Formula & Space group & System & Method & Work of adhesion Wad with MgO(001) from a machine-learning potential (structure relaxed with that potential, not DFT) [J/m²] & Wad/W_coh with MgO(001) (MLIP energies and geometry, not DFT-relaxed) & γ_int with MgO(001) (MLIP energy and relaxed geometry, no DFT relaxation) [J/m²] \\
\hline
Hf5Zr4 & No. 193 & partner: MgO(001), face: (1 1 0) & a learned potential, on a structure that it relaxed and DFT didn't & 1.43 & 0.32 & 2.00 \\